substitutional Sb at the Co site 0.1 Å below the Co/Si-terminated CoSi(100) surface, Sb does not stay on-site when relaxed by r2SCAN+rVV10 on rescaled rev-vdW-DF2 geometries (remark: the same calculation in rev-vdW-DF2 missed its lab check on pure metals; the slab may have a lower magnetic state; the clean slab may be magnetic; metastable, as the impurity lies lower away from the site) → substitution energy of Sb for Co (Sb referenced to gas-phase SbH3 minus 3/2 H2, Co to ferromagnetic bulk Co) -1.13 eV
amorphous InGaZnO4 quenched at 3 K/ps, Ga atom (bonded to 4 O; to 5 O without the defect; 2.73 Å from the defect) at interstitial H (charge -1; as H on metal; nearest metals In at 1.7 Å, Zn at 2.5 Å, Ga at 2.7 Å, Ga at 2.7 Å and Ga at 3.6 Å) by LAK on r2SCAN geometries (remark: such values missed their lab check; a learned potential made the glass; usually not the lowest form at this charge; includes a lasting rearrangement of the glass; the sign means little, as η is near 1) → C_Q(⁷¹Ga) 11.4 MHz